Within DFT-r2SCAN, hexagonal MgAgAu6 in #187 is found to have an absorptive part ε2 of the interband dielectric function averaged from 800 to 2500 nm of 27.
Within DFT-r2SCAN, hexagonal Ti2MnSi3 in #194 is found to have a number of electrons in occupied 3d states per Ti atom of 3.0, a centroid of the occupied Ti 3d PDOS (EF = 0) of -1.83 eV, a number of electrons in occupied 3d states per Mn atom of 6.1, a centroid of the occupied Mn 3d PDOS (EF = 0) of -1.95 eV, a number of electrons in occupied 3p states per Si atom of 3.0 and a centroid of the occupied Si 3p PDOS (EF = 0) of -4.89 eV.